First-principles data

harmonic transition-state theory on RPBE//rev-vdW-DF2 gives the reaction Ni(EtCp)2* → Ni(cyclo[C(CHCH3)CHCHCHCH])(EtCp)* + H* on Al/Ni-terminated NiAl(110) precovered with 21.9 Ni per nm² (1.64 nm² cell) (remark: the program warned about an electronic state; may be too fast, as any rise to the separated fragments isn't counted) a log10 kf(200 °C) in s⁻¹ of 5.7, a log10 kf(300 °C) in s⁻¹ of 7.0, a log10 kf(400 °C) in s⁻¹ of 7.8 and a log10 of the reaction probability per incident gas molecule at 300 °C of -7.6.
harmonic transition-state theory on RPBE//rev-vdW-DF2 gives *CH3CC → *CH2CC + *H on Ni2Al3(10-11) (Al-terminated) a log10 kf(200 °C) in s⁻¹ of 1.3, a log10 kf(300 °C) in s⁻¹ of 3.2, a log10 kf(400 °C) in s⁻¹ of 4.6 and a log10 of the backward rate constant in site⁻¹ s⁻¹ at 300 °C and unit coverages of 3.5.
harmonic transition-state theory on optB88-vdW//rev-vdW-DF2 predicts that O elimination from adsorbed RhO(cod), giving Rh(cod)* and O*, on Rh(100) (cod: 1,5-cyclooctadiene) (remark: the same calculation in rev-vdW-DF2 missed its lab check on barriers; the saddle has no imaginary mode on a rigid slab) has a log10 kf(200 °C) in s⁻¹ of 11.5, a log10 kf(300 °C) in s⁻¹ of 11.8, a log10 kf(400 °C) in s⁻¹ of 11.9 and a log10 of the backward rate constant in site⁻¹ s⁻¹ at 300 °C and unit coverages of 10.3.
harmonic transition-state theory on rev-vdW-DF2 gives the bond scission of adsorbed Ni(CH2CHCH2) that gives Ni(CH2CHCH)* and H* on nickel (111) (remark: this method missed its lab check on barriers) a log10 kf(200 °C) in s⁻¹ of 7.7, a log10 kf(300 °C) in s⁻¹ of 8.5, a log10 kf(400 °C) in s⁻¹ of 9.0 and a log10 of the backward rate constant in site⁻¹ s⁻¹ at 300 °C and unit coverages of 7.5.
harmonic transition-state theory on RPBE//rev-vdW-DF2 gives the reaction Si2H6* + F* → SiH3SiH2* + HF* on Si/Ti-terminated Ti5Si3(0001) (remark: the program warned about an electronic state; a much lower path may exist) a log10 of the forward rate constant in s⁻¹ at 200 °C, per site at unit coverages of -14.2, a log10 of the forward rate constant in s⁻¹ at 300 °C, per site at unit coverages of -9.3, a log10 of the forward rate constant in s⁻¹ at 400 °C, per site at unit coverages of -5.8 and a log10 of the backward rate constant in site⁻¹ s⁻¹ at 300 °C and unit coverages of 7.7.
harmonic transition-state theory on r2SCAN+rVV10//rev-vdW-DF2 gives CH2NH* dissociating to CHNH* + H* on Al/Cu-terminated θ-CuAl2(101) (remark: the same calculation in rev-vdW-DF2 missed its lab check on barriers) a log10 kf(200 °C) in s⁻¹ of 3.4, a log10 kf(300 °C) in s⁻¹ of 5.2, a log10 kf(400 °C) in s⁻¹ of 6.5, a log10 of the backward rate constant in site⁻¹ s⁻¹ at 300 °C and unit coverages of 6.0 and a log10 of the reaction probability per incident gas molecule at 300 °C of 0.0.
harmonic transition-state theory on RPBE//rev-vdW-DF2 gives the dissociation of MoP(PF3)4* into MoP(PF3)3* and PF3* on Mo/N-terminated β-Mo2N(001) (remark: a pose with a barely broken bond is lower; the barrier may be too low, as DFT didn't follow the whole path; an earlier saddle may be higher) a log10 kf(200 °C) in s⁻¹ of 11.1, a log10 kf(300 °C) in s⁻¹ of 11.4 and a log10 kf(400 °C) in s⁻¹ of 11.7.
harmonic transition-state theory on RPBE//rev-vdW-DF2 predicts that the bond-breaking step HCOOH* → HCOO* + hydrogen adatom on ruthenium (0001) with a preadsorbed C2H5 density of 4.9 nm⁻² (1.02 nm² cell) (remark: the layer has a lower arrangement that the search missed; the search may have missed a lower arrangement of the layer; the reactant is unbound in this method, so this means little) has a log10 kf(200 °C) in s⁻¹ of 8.7, a log10 kf(300 °C) in s⁻¹ of 9.5 and a log10 kf(400 °C) in s⁻¹ of 10.0.
harmonic transition-state theory on r2SCAN+rVV10//rev-vdW-DF2 gives the reaction MoH2Cp2* → MoH2(cyclo[CCHCHCHCH])(Cp)* + H* on Mo(321) precovered with 1.8 (Cp) per nm² (1.67 nm² cell) (remark: the same calculation in rev-vdW-DF2 missed its lab check on clean surfaces' barriers; an adsorbate's ring lies on the surface, and has nearly left its metal; an adsorbed state may be short-lived; it may split as it lands; may be too fast, as any rise to the separated fragments isn't counted) a log10 kf(200 °C) in s⁻¹ of 7.3, a log10 kf(300 °C) in s⁻¹ of 8.2 and a log10 kf(400 °C) in s⁻¹ of 8.8.
harmonic transition-state theory on r2SCAN+rVV10//rev-vdW-DF2 predicts that the reaction MoH2Cp2* → MoHCp2* + H* on Si-terminated tetragonal MoSi2(112) precovered with 4.8 CH3 per nm² (1.65 nm² cell) (remark: the same calculation in rev-vdW-DF2 missed its lab check on clean surfaces' barriers; the surface itself rearranges; the layer rearranges into a higher form than its reference, and a lower one may exist; may be too fast, as any rise to the separated fragments isn't counted) has a log10 kf(200 °C) in s⁻¹ of 4.6, a log10 kf(300 °C) in s⁻¹ of 5.9, a log10 kf(400 °C) in s⁻¹ of 6.9 and a log10 of the reactive sticking coefficient at 300 °C, neglecting site blocking by the layer of -7.3.
harmonic transition-state theory on rev-vdW-DF2 gives H2* → 2 H* on silicon-terminated tetragonal WSi2(112) precovered with 12.1 oxygen atoms per square nanometre (1.24 nm² cell) (remark: this method missed its lab check on clean surfaces' barriers; the surface itself rearranges; the barrier may be too high, as the path starts above the reactants' lowest state; the layer rearranges into a higher form than its reference, and a lower one may exist; may include a further rebuilding of the surface) a log10 kf(200 °C) in s⁻¹ of 1.4, a log10 kf(300 °C) in s⁻¹ of 3.0 and a log10 kf(400 °C) in s⁻¹ of 4.0.
harmonic transition-state theory on rev-vdW-DF2 predicts that adsorbed CH3OH → adsorbed CH3O + adsorbed H on Ir(111) bearing 2.5 Me-amd ligands per nm² (1.61 nm² cell, Me-amd: N,N'-dimethylacetamidinate) (remark: this method missed its lab check on clean surfaces' barriers) has a log10 kf(200 °C) in s⁻¹ of 6.1, a log10 kf(300 °C) in s⁻¹ of 7.0, a log10 kf(400 °C) in s⁻¹ of 7.7 and a log10 of the backward rate constant in site⁻¹ s⁻¹ at 300 °C and unit coverages of 8.8.